Calculated properties

With DFT (r2SCAN), we obtain for AgRu2Al3In in Amm2, orthorhombic (under biaxial strain of +3.6% in the (001) plane) a largest Ag–ligand distance in the first coordination shell of 3.394 angstrom and an ε_zz (z normal to the (001) plane) of -3.512 %.